DFT results

According to r2SCAN meta-GGA, Sb migration by the interstitial mechanism in V2AlC (space group P63/mmc) has a magnetic moment of Sb at the transition state of 0 μ_B, a relaxation volume ΔV$_{rel}$ at the transition state of 24.6 Å³, a d$_{min}$(Sb-Al) at the TS of 2.47 Å and a d$_{min}$(Sb-V) at the TS of 2.55 Å.